ordered Hf<sub>0.5</sub>Zr<sub>0.5</sub>O<sub>2</sub> (Pc), N-Al pair (NO–AlHf), polar orthorhombic phase, Hf and Zr in alternate (001) planes, charge +3, spin 1/2, on the O site with 2 Hf and 1 Zr at a mean 2.11 Å, about C1 symmetry, nucleus: O with 1 N at 1.32 Å, 1 Hf at 2.16 Å and 1 Zr at 2.54 Å, 1.32 Å from the atom with the most spin | PBEsol on HSE06 geometries | isotropic ¹⁷O hyperfine coupling a: -10.3 MHz | axial ¹⁷O hyperfine coupling b (A∥ = a + 2b): -39.6 MHz | quadrupole coupling eQVzz/h of ¹⁷O: -10.8 MHz | net spin on the atom (in its Voronoi cell): 0.232 electrons
A-type lanthanum(III) oxide, Y-Y pair (YLa–YLa), charge +1, spin 1/2, about Cs symmetry, nucleus: O with 1 O at 2.36 Å, 2 Y at 2.56 Å and 4 La at 2.64 to 3.08 Å, with the most spin | DD-PBE0 on HSE06 geometries | isotropic ¹⁷O hyperfine coupling a: -53.0 MHz | axial ¹⁷O hyperfine coupling b (A∥ = a + 2b): -91.3 MHz | quadrupole coupling eQVzz/h of ¹⁷O: -10.6 MHz | net spin on the atom (in its Voronoi cell): 0.611 electrons
wurtzite gallium mononitride, O-Mn pair (ON–MnGa), charge 0, spin 5/2, about Cs symmetry, nucleus: O with 3 Ga at 1.97 to 1.98 Å and 1 Mn at 2.16 Å, part of the defect, 2.16 Å from the atom with the most spin | r2SCAN on HSE06 geometries (remark: in a test radical the isotropic part was over 25% off the all-electron value) | isotropic ¹⁷O hyperfine coupling a: -9.41 MHz | axial ¹⁷O hyperfine coupling b (A∥ = a + 2b): -0.95 MHz
monoclinic hafnium dioxide (P2<sub>1</sub>/c), La-La pair (LaHf–LaHf), charge -1, spin 1/2, about C1 symmetry, nucleus: O with 3 Hf at 2.05 to 2.17 Å, 2.8 Å from the atom with the most spin | DD-PBE0 on HSE06 geometries (remark: this charge is never the stable one) | isotropic ¹⁷O hyperfine coupling a: -6.72 MHz | axial ¹⁷O hyperfine coupling b (A∥ = a + 2b): -5.90 MHz | quadrupole coupling eQVzz/h of ¹⁷O: 1.37 MHz | net spin on the atom (in its Voronoi cell): 0.033 electrons
alpha-aluminium oxide, Co at the Al position (CoAl), charge +1, spin 1/2, about C3 symmetry, nucleus: O with 1 Co at 1.86 Å and 3 Al at 1.88 to 2.04 Å, 1.86 Å from the atom with the most spin, mean of 3 alike | PBEsol on HSE06 geometries | isotropic ¹⁷O hyperfine coupling a: -4.15 MHz | axial ¹⁷O hyperfine coupling b (A∥ = a + 2b): -11.8 MHz | quadrupole coupling eQVzz/h of ¹⁷O: -5.13 MHz | net spin on the atom (in its Voronoi cell): 0.054 electrons
rutile tin(IV) oxide, Zn-N pair (ZnSn–NO), charge -2, spin 1/2, about C2v symmetry, nucleus: O with 3 Sn at 2.02 to 2.10 Å, 2.7 Å from the atom with the most spin | HSE06 hybrid DFT | isotropic ¹⁷O hyperfine coupling a: 8.40 MHz | axial ¹⁷O hyperfine coupling b (A∥ = a + 2b): -1.18 MHz | quadrupole coupling eQVzz/h of ¹⁷O: 6.07 MHz | field-gradient asymmetry η: 0.12 | net spin on the atom (in its Voronoi cell): -0.001 electrons | net s spin on the atom (in its PAW sphere): -0.001 electrons
β-gallia (C2/m), Zn-Cl pair (ZnGa–ClO), charge +1, spin 1/2, on the Ga site with 4 O at a mean 1.84 Å and the O site with 3 Ga at a mean 1.91 Å, about C1 symmetry, nucleus: O with 2 Ga at 1.90 to 2.01 Å and 1 Zn at 1.93 Å, with the most spin | HSE06 hybrid DFT | isotropic ¹⁷O hyperfine coupling a: -72.9 MHz | axial ¹⁷O hyperfine coupling b (A∥ = a + 2b): -101 MHz | quadrupole coupling eQVzz/h of ¹⁷O: -8.15 MHz | field-gradient asymmetry η: 0.38 | net spin on the atom (in its Voronoi cell): 0.637 electrons | net s spin on the atom (in its PAW sphere): 0.013 electrons
ZrSiO4 (I41/amd), Y on Zr's site next to interstitial H, charge -1, spin 1/2, about C1 symmetry, nucleus: O with 1 Si at 1.61 Å and 2 Zr at 2.20 to 2.22 Å, 2.22 Å from the atom with the most spin | HSE06 hybrid DFT (remark: this charge is never the stable one) | isotropic ¹⁷O hyperfine coupling a: 6.10 MHz | axial ¹⁷O hyperfine coupling b (A∥ = a + 2b): -1.69 MHz | quadrupole coupling eQVzz/h of ¹⁷O: -2.70 MHz | field-gradient asymmetry η: 0.87 | net spin on the atom (in its Voronoi cell): 0.035 electrons | net s spin on the atom (in its PAW sphere): -0.001 electrons
bixbyite indium sesquioxide, Ga-Al pair (GaIn–AlIn), charge +1, spin 1/2, on the In site with 6 O at a mean 2.18 Å and the In site with 6 O at a mean 2.19 Å, about C1 symmetry, nucleus: O with 1 Al at 2.05 Å, 1 Ga at 2.06 Å and 2 In at 2.30 to 2.36 Å, 2.53 Å from the atom with the most spin | PBEsol on HSE06 geometries | isotropic ¹⁷O hyperfine coupling a: -9.88 MHz | axial ¹⁷O hyperfine coupling b (A∥ = a + 2b): -23.5 MHz | quadrupole coupling eQVzz/h of ¹⁷O: 3.98 MHz | net spin on the atom (in its Voronoi cell): 0.150 electrons
cubic Y2O3 (Ia-3), Zn on Y's site, charge +1, spin 1, on the Y site with 6 O at a mean 2.28 Å, about C2 symmetry, nucleus: O with 3 Y at 2.26 to 2.36 Å, with the most spin, mean of 2 alike | DD-PBE0 on HSE06 geometries (remark: a lower, rearranged state exists) | isotropic ¹⁷O hyperfine coupling a: -21.4 MHz | axial ¹⁷O hyperfine coupling b (A∥ = a + 2b): -61.9 MHz | quadrupole coupling eQVzz/h of ¹⁷O: -15.2 MHz | net spin on the atom (in its Voronoi cell): 0.844 electrons
α-quartz silicon(IV) oxide (P3<sub>2</sub>21), O-S pair (O<sub>i</sub>–S<sub>O</sub>), charge -1, spin 1/2, about C1 symmetry, nucleus: O with 2 Si at 1.57 to 1.71 Å, 2.72 Å from the atom with the most spin | DD-PBE0 on HSE06 geometries (remark: this charge is never the stable one) | isotropic ¹⁷O hyperfine coupling a: -0.64 MHz | axial ¹⁷O hyperfine coupling b (A∥ = a + 2b): -2.26 MHz | quadrupole coupling eQVzz/h of ¹⁷O: -5.45 MHz | net spin on the atom (in its Voronoi cell): 0.014 electrons
monoclinic ZrO2 (P21/c), Si on Zr's site next to interstitial H, charge 0, spin 1/2, about C1 symmetry, nucleus: O with 1 Si at 1.66 Å and 2 Zr at 2.15 to 2.20 Å, 1.66 Å from the atom with the most spin | DD-PBE0 on HSE06 geometries (remark: this charge is never the stable one) | isotropic ¹⁷O hyperfine coupling a: -55.0 MHz | axial ¹⁷O hyperfine coupling b (A∥ = a + 2b): -13.1 MHz | quadrupole coupling eQVzz/h of ¹⁷O: -2.85 MHz | net spin on the atom (in its Voronoi cell): 0.075 electrons
hafnium(IV) silicate (I4<sub>1</sub>/amd), vacancy-La pair (VO–LaHf), charge -2, spin 1/2, about Cs symmetry, nucleus: O with 1 Si at 1.72 Å and 2 Hf at 2.07 to 2.19 Å, 4.34 Å from the atom with the most spin, mean of 2 alike | r2SCAN on HSE06 geometries (remark: in a test radical the isotropic part was over 25% off the all-electron value) | isotropic ¹⁷O hyperfine coupling a: -23.6 MHz | axial ¹⁷O hyperfine coupling b (A∥ = a + 2b): -2.44 MHz
rock-salt magnesium monoxide, vacancy-Ti pair (VMg–TiMg), charge -2, spin 1, about C2v symmetry, nucleus: O with 5 Mg at 1.98 to 2.05 Å, 3.65 Å from the atom with the most spin, mean of 2 alike | r2SCAN on HSE06 geometries (remark: in a test radical the isotropic part was over 25% off the all-electron value) | isotropic ¹⁷O hyperfine coupling a: -0.13 MHz | axial ¹⁷O hyperfine coupling b (A∥ = a + 2b): -0.25 MHz